Formula & Space group & Case & Theory & Remark & Result & experiment \\
\hline
wurtzite AlSb & P6$_3$mc & ε$_{biax}$ = -0.75% in the (0001) plane & PET-MAD-S 1.6 (machine-learned potential) & - & average lattice thermal conductivity at room temperature 45.18 W/(m·K); κ$_L$ (⊥ c, 300 K) 44.35 W/(m·K); lattice thermal conductivity parallel to c (300 K) 46.83 W/(m·K); κ$_l$,avg (300 K, no isotope scattering) 46.59 W/(m·K) & unstrained AlSb (F-43m): thermal conductivity = 0.6 W/(cm K) (298 K, lattice part); unstrained AlSb (sphalerite, F-43m): thermal conductivity = 60 W/(m K) (300 K); unstrained AlSb (zincblende, F-43m): thermal conductivity = 57 W/(m K) (298 K) \\
Al$_3$P$_2$Sb & P$\bar{4}$m2 & - & PET-MAD-S 1.6 (machine-learned potential) & - & average lattice thermal conductivity at room temperature 26.44 W/(m·K); κ$_L$ (⊥ c, 300 K) 32.75 W/(m·K); lattice thermal conductivity parallel to c (300 K) 13.82 W/(m·K); κ$_l$,avg (300 K, no isotope scattering) 26.69 W/(m·K) & - \\
zinc blende CdTe & F$\bar{4}$3m & uniaxial strain ε = +4.5% along [110] & PET-OMat-S (machine-learned potential) & doubtful & average lattice thermal conductivity at room temperature 4.835 W/(m·K); κ$_l$,avg (300 K, no isotope scattering) 4.909 W/(m·K) & unstrained CdTe (F-43m): thermal conductivity = 6.3 W/(m K) \\
inverse spinel Mg2SnO4 & Imma & - & PET-OMAD-S+D3(BJ) (machine-learned potential) & - & average lattice thermal conductivity at room temperature 24.09 W/(m·K); κ$_l$,avg (300 K, no isotope scattering) 25.22 W/(m·K) & - \\